DFT results

With HSE06, we obtain for the Sn_Ga-V_N associate in wurtzite GaN (charge +1, spin 1/2, about C1 symmetry, nucleus: Ga with 3 N at 1.90 to 1.93 Å, 3.24 Å from the atom with the most spin) (remark: the isotropic part lacks core polarization) a gallium-69 hyperfine parameter along the principal axis of weakest coupling of 370 MHz, a ⁶⁹Ga principal hyperfine coupling constant (second largest in magnitude) of 371 MHz and a ⁶⁹Ga A-tensor eigenvalue of largest magnitude of 456 MHz.